formula, symmetry, theory, remark, result
LiAg4Br5, #87, PBEsol, doubtful, directionally averaged hole effective mass (harmonic mean) 0.712 m₀
Sc3BiAs4O16, #3, r²SCAN, -, directionally averaged hole effective mass (harmonic mean) 1.367 m₀; highest Γ-point phonon frequency of the simulation cell 854.5 1/cm; ΔE_mix vs. Pbcn BiAsO4 and Pbcn ScAsO4 16.70 meV atom⁻¹
magnesite (MgCO3), -, GLLB-SC, -, directionally averaged hole effective mass (harmonic mean) 3.451 m₀
Cs5AuBr4, #139, TASK, -, directionally averaged hole effective mass (harmonic mean) 1.290 m₀
LiSrSb, #129, r²SCAN, -, directionally averaged hole effective mass (harmonic mean) 0.304 m₀
Sr5CdO6, #12, r2SCAN+D3(BJ)-ATM, doubtful, directionally averaged hole effective mass (harmonic mean) 1.750 m₀
AlIn3P2Sb2, #8, r²SCAN, -, directionally averaged hole effective mass (harmonic mean) 0.126 m₀; ΔE_mix vs. Cm Al2PSb and Cm In2PSb 6.591 meV atom⁻¹
Na2HgSnS3Te, #8, r²SCAN, -, directionally averaged hole effective mass (harmonic mean) 1.069 m₀
Cu2Sc2S3Te, C2, r²SCAN, -, directionally averaged hole effective mass (harmonic mean) 0.383 m₀; highest Γ-point phonon frequency of the simulation cell 371.9 1/cm
KAlS2, #40, SG4, doubtful, directionally averaged hole effective mass (harmonic mean) 2.094 m₀
YGaO3, #161, LDA, -, directionally averaged hole effective mass (harmonic mean) 2.388 m₀; G_Hill 75.77 GPa; VRH-averaged elastic modulus E 198.9 GPa; highest Γ-point phonon frequency of the simulation cell 720.8 1/cm; ΔE_mix vs. R-3c Ga2O3 and R-3c Y2O3 1.351 meV atom⁻¹; ν_H 0.312
Cd2HgBe2S5, #160, PBEsol, -, directionally averaged hole effective mass (harmonic mean) 0.512 m₀
POCl, P4/nmm, SCAN+rVV10, -, directionally averaged hole effective mass (harmonic mean) 0.706 m₀
Ba2ZnNAs, #11, PBEsol, -, "directionally averaged hole effective mass (harmonic mean) 0.268 m₀; G_Hill 24.22 GPa; VRH-averaged elastic modulus E 61.96 GPa; ν_H 0.279; speed of sound (longitudinal, polycrystalline) 3.739 km s⁻¹"
KPN2, #227, GAM, doubtful, directionally averaged hole effective mass (harmonic mean) 0.743 m₀
K2InBiI4Br2, #1, MVS, -, directionally averaged hole effective mass (harmonic mean) 0.282 m₀
LiZrRuAs, #216, LDA (VWN), -, directionally averaged hole effective mass (harmonic mean) 0.643 m₀
Bi2AlGaO6, Cm, r²SCAN, -, directionally averaged hole effective mass (harmonic mean) 0.792 m₀; highest Γ-point phonon frequency of the simulation cell 743.7 1/cm
Ba2AlNbO6, P4/mmm, LDA, -, directionally averaged hole effective mass (harmonic mean) 1.354 m₀
LiTlHfF6, #149, PBEsol, -, directionally averaged hole effective mass (harmonic mean) 1.300 m₀; G_Hill 10.88 GPa; VRH-averaged elastic modulus E 28.79 GPa; elastic modulus C11 47.58 GPa; elastic modulus C12 22.75 GPa
In2Ga2S3Se, #160, r2SCAN+D3(BJ), -, directionally averaged hole effective mass (harmonic mean) 0.417 m₀
BaCaAuBi, F-43m, PBEsol, -, directionally averaged hole effective mass (harmonic mean) 0.300 m₀; G_Hill 12.06 GPa; VRH-averaged elastic modulus E 32.93 GPa; elastic modulus C11 75.12 GPa; elastic modulus C12 23.34 GPa
BaPtWO6, #149, mBJ, -, directionally averaged hole effective mass (harmonic mean) 1.825 m₀
Mg2HgCd3S3Te3, #157, PBEsol, doubtful: the gap is so narrow that the bands may be inverted, directionally averaged hole effective mass (harmonic mean) 0.237 m₀
PbHg2Zn2Se5, I-4m2, mBEEF, doubtful, directionally averaged hole effective mass (harmonic mean) 0.935 m₀
Zn3STe2, Cc, optB86b-vdW, -, directionally averaged hole effective mass (harmonic mean) 0.249 m₀
Li2BeGeSe4, #82, PBEsol, -, directionally averaged hole effective mass (harmonic mean) 0.444 m₀; G_Hill 18.62 GPa; VRH-averaged elastic modulus E 48.60 GPa; elastic modulus C11 62.41 GPa; elastic modulus C12 25.22 GPa
CaMg2Al2Se6, #1, rSCAN, -, directionally averaged hole effective mass (harmonic mean) 1.514 m₀
RbLi2Sb, #166, PBEsol, -, directionally averaged hole effective mass (harmonic mean) 0.284 m₀; G_Hill 12.92 GPa; VRH-averaged elastic modulus E 31.04 GPa; elastic modulus C11 61.24 GPa; elastic modulus C12 9.40 GPa
Na2BaSrP2, #115, r²SCAN, -, directionally averaged hole effective mass (harmonic mean) 1.211 m₀
Ba2YSbO6, #148, PBEsol, doubtful, directionally averaged hole effective mass (harmonic mean) 1.348 m₀
Ca2HFCl2, #115, PBEsol, -, directionally averaged hole effective mass (harmonic mean) 1.317 m₀; G_Hill 29.15 GPa; VRH-averaged elastic modulus E 73.90 GPa; elastic modulus C11 102.5 GPa; elastic modulus C12 29.94 GPa